Computed values

Task: estimate the r2SCAN meta-GGA result for Sn2SiGeO8 in Pmmm (remark: doubtful: the cell and its end members may not have kept one structure).
Answer: formation energy referenced to the Pmmm phases of SnGeO4 and SnSiO4 -1.906 meV/atom